When a substitutional Co impurity at the Ga site in IGZO (InGaZnO₄) (P2/m, no. 10) (Ga and Zn ordered in rows, charge +1, spin 3/2, about Cs symmetry, nucleus: O with 1 Co at 1.86 Å, 2 Zn at 2.01 Å and 1 Ga at 2.16 Å, 1.86 Å from the atom with the most spin) is calculated with r2SCAN on HSE06 geometries (remark: the ground state is unsure; the sign means little, as η is near 1), the e²qQ/h for ¹⁷O is -3.89 MHz.